| Crystal | Case | Method | Remark | Result |
|---|---|---|---|---|
| cubic SrTiO₃ (Pm-3m) with Nb at 6.25% of the Ti positions and a dopant density of 1.0 × 10²¹ /cm³ | non-SOC calculation, ordered array of neutral impurities, host at its undoped r2SCAN lattice constants | LAK on r²SCAN geometries | not checked against measurements; forms that distort the whole host were lower | number of free electrons per dopant 1 |
| amorphous phase of In-Ga-Zn-O with 2:1:2 cation stoichiometry | O atom (bonded to 1 In, 1 Ga and 2 Zn at 1.87 to 2.26 Å), quenched structure 7, no defects | LAK on r²SCAN geometries | such values missed their lab check; a learned potential made the glass | quadrupole coupling C_Q of ¹⁷O 1.63 MHz |